First-principles data

At the r2SCAN level, a (110)-oriented surface of VCo₈ intermetallic [I4/mmm, No. 139] (10.4 Å thick layer) (remark: doubtful) shows a net moment of 1.3 μB/atom.

According to PBEsol+SOC, the (100) surface of TiNi8 [I4/mmm] (3.7 Å film) has a net moment of 0.5 μB/atom.

At the HSE06 level, the (010) surface of MnBiS2Cl [Pnma] (3.8 Å film) (remark: not the ground state) shows a net moment of 1.0 μB/atom.

At the PBEsol level, the (11-20) surface of KRuTeO6 [P312] (5.2 Å film) (remark: not the ground state) shows a net moment of 0.1 μB/atom.